Calculated properties

formula  symmetry  method  G-modulus [GPa]  elastic modulus [GPa]
trigonal Au₆PbRb₂  P3̄m1, trigonal  r2SCAN  13  36